At the r2SCAN meta-GGA level, Na2CrRh2Se6 [C2/m] shows a formation energy per atom of -0.80 eV atom⁻¹.

According to r2SCAN meta-GGA, Na3Ca2ZrO6 [C2/m] has an average QTAIM atomic volume of Na of 8.4 Å3, an average QTAIM atomic volume of Ca of 11.5 Å3, an average QTAIM atomic volume of Zr of 10.2 Å3 and an average QTAIM atomic volume of O of 16.8 Å3.

At the r²SCAN+rVV10 level, La3As2Te [Immm] shows a ρλ along the worst axis of 29.2 ×10⁻¹⁶ Ω m².

At the r2SCAN meta-GGA level, ScMnCoC2 [I-4m2] shows an imaginary part of the interband dielectric function at 0.5 eV of 25, an imaginary part of the interband dielectric function at 0.75 eV of 29, an imaginary part of the interband dielectric function at 1 eV of 24, an imaginary part of the interband dielectric function at 1.25 eV of 18, an imaginary part of the interband dielectric function at 1.5 eV of 21 and an imaginary part of the interband dielectric function at 2 eV of 20.